Simulation summary

PBEsol ΔSCF on r²SCAN+rVV10 geometries predicts that a surface Hf atom (bonded to 5 O and F, and to N of the adsorbate; 3.3 Å below the adsorbate-free surface's top heavy atom) beside intact adsorbed SiMe3(NMe2) on amorphous HfO2 with 6.7 F per nm² (coverage 0.84 per nm²) (remark: its lab check passed, but had no case like this; one small patch, and a learned potential made the glass; the surface is metastable, as it has a lower form; its calibration, in a metal, may not carry over; less sure for a transition metal in a compound) has a core-level Hf 4f7/2 binding energy (from the vacuum level of the adsorbate-free surface, calibrated to one measured line) of 22.14 eV.